Simulation summary

Crystal	Case	Theory	Remark	Cl-La separation at the saddle point (bond formed in the reaction) [Å]	Ti-F separation at the saddle point (bond formed in the reaction) [Å]	r(Ti-Cl) at the TS, bond broken [Å]	r(F-La) at the TS, bond broken [Å]	Lower bound on the magnitude of the transition-state imaginary frequency [cm-1]
(0001) LaF₃ surface	ligand transfer F* + TiCl4 → Cl* + TiFCl3, which hands Cl to a top La atom (originally bonded to 9 F), 1.33 nm² surface cell	r²SCAN+rVV10	other bonds change too; the saddle may be that of another motion	2.88	1.95	2.48	3.71	46